Computed values

r²SCAN+D3(BJ)-ATM predicts that a neutral H interstitial defect in Ti5Ge3 in Fmmm (32-atom cell, Ti-rich) has a ΔE_f of -1.14 eV. PET-OMat-S (machine-learned potential) gives Nb5TiC6 in C2/m (remark: without LO-TO splitting) a highest phonon wavenumber at q = 0 (without LO–TO splitting) of 646 1/cm. PET-MAD-S 1.6 (machine-learned potential) gives RuAsTe in P2_1/c an E_form of -0.47 eV per atom. r2SCAN predicts that PrAsTe in Pnma has an E_form of -1.53 eV per atom. r2SCAN predicts that a free-standing 2D crystal of CaTlBr3 has a VBM depth below vacuum of 6.75 eV. rev-vdW-DF2 gives GeSiC (110) in I4_1md (3.6 Å film) a mean density of states in a window of roughly ±0.4 eV centred on E_F of 0.405 states/eV per atom. PBEsol predicts that BaSrGa4Te8 in C222 (remark: doubtful: the gap is so narrow that the bands may be inverted) has a directional harmonic mean hole mass ⟨1/m_h*⟩⁻¹ of 0.266 m_0. HSE12s gives the (001) surface of TaIrSi in Pnma (14.5 Å film) a work function Φ of 4.54 eV.